Simulation summary

Compound  Space group  Case  Functional  Result  measured
Hf3Si3N8  R3  In substituting for Si, 1 in 6  PBEsol  calculated maximum gap around the Fermi energy 1.657 eV; calculated HOMO-LUMO gap 0.161 eV  -
Cd2Mn3O8  P63mc  neutral Cd vacancy (6-fold site), 26-atom cell  B3LYP  calculated maximum gap around the Fermi energy 1.512 eV; calculated HOMO-LUMO gap 0.349 eV; total magnetic moment per cell 16 μB; highest spin moment of any atom 2.938 μB  -
B1 AlN  -  O_i^0, 32 atoms/cell  HSE06  calculated maximum gap around the Fermi energy 5.815 eV; calculated HOMO-LUMO gap 5.815 eV  undoped AlN (phase not stated): band gap = 5.9 eV (298 K, listed as indirect)
B2 C14 Cs1 Rb1  #8  V_B^0, 36 atoms/cell  HSE06@PBE  calculated maximum gap around the Fermi energy 1.611 eV; calculated HOMO-LUMO gap 1.611 eV; total magnetic moment per cell 1 μB; highest spin moment of any atom 0.289 μB  -
Al1 Ga1 In1 O6 Y1  #146  -  TPSS  calculated maximum gap around the Fermi energy 2.957 eV; calculated HOMO-LUMO gap 2.957 eV  -
K2 Nb1 O6 Ta1  #225  -  PBE0@PBE  calculated maximum gap around the Fermi energy 4.262 eV; calculated HOMO-LUMO gap 4.262 eV  KTa0.5Nb0.5O3 (alloy): band gap = 3.6 eV
B1 P1  #44  V_P^0, (110)-oriented, in-plane biaxial strain of -1.2%, supercell size 32 atoms  LDA  calculated maximum gap around the Fermi energy 1.128 eV; calculated HOMO-LUMO gap 0.000 eV  undoped B1 P1 (phase not stated): band gap = 2.1 eV (indirect, approximate)
As1 Na3 Se3  #198  P_As, substitution level 1/4  HSE06@PBE  calculated maximum gap around the Fermi energy 2.776 eV; calculated HOMO-LUMO gap 2.776 eV  -